Calculations on In5Bi2Te in Fmm2 with GGA-PBEsol yield a density of states within about 0.4 eV of the Fermi level of 0.435 states/eV per atom.

Calculations on Hf$_2$W$_4$Mo$_2$Si$_{15}$As in Amm2 with r2SCAN-L yield a density of states within about 0.4 eV of the Fermi level of 0.275 states/eV per atom.

Calculations on Cu$_3$AsS$_4$ in P-43m with HISS yield a density of states within about 0.4 eV of the Fermi level of 0.024 states/eV per atom.

With vdW-DF-cx, we obtain for a neutral Cu interstitial in Ge3Sb2SeTe5 in Cm (33-atom cell) a density of states within about 0.4 eV of the Fermi level of 0.364 states/eV per atom.

With HSE, we obtain for a Mg dopant on an In site in HfAuIn in P-6m2 (on 1 of 12 sublattice sites) (remark: doubtful: the cells may differ in a second way, such as a distortion that only some of them made, so their differences needn't come from the stated change) a density of states within about 0.4 eV of the Fermi level of 0.386 states/eV per atom.

Calculations on a La dopant on a Sr site (12-fold site) in Sr$_3$Pt$_4$Ge$_2$ in C2/m (on 1 of 9 sublattice sites) with HSE03 yield a density of states within about 0.4 eV of the Fermi level of 0.363 states/eV per atom.

With GGA-PBEsol, we obtain for Ca2IrPt3Si4 in P-4m2 a density of states within about 0.4 eV of the Fermi level of 0.355 states/eV per atom.

Calculations on HfSb$_2$ in P4/nmm with HISS yield a density of states within about 0.4 eV of the Fermi level of 0.268 states/eV per atom.

Calculations on Pt$_4$CoNi$_3$Ga$_4$ in P-1 with HSE yield a density of states within about 0.4 eV of the Fermi level of 0.250 states/eV per atom, a spin polarisation near the Fermi level of -0.89 % and a largest spin moment on one atom of 2.218 μB.

With BEEF-vdW, we obtain for neutral interstitial H in BaRh$_2$Zn in R3m (32-atom supercell) a density of states within about 0.4 eV of the Fermi level of 0.801 states/eV per atom.

With HSE, we obtain for a neutral Ti vacancy in Zr$_2$TiC$_2$ in C2/m (30-atom supercell) a density of states within about 0.4 eV of the Fermi level of 0.366 states/eV per atom.

Calculations on Ti$_5$Pd in Cmmm with HSE yield a density of states within about 0.4 eV of the Fermi level of 0.859 states/eV per atom.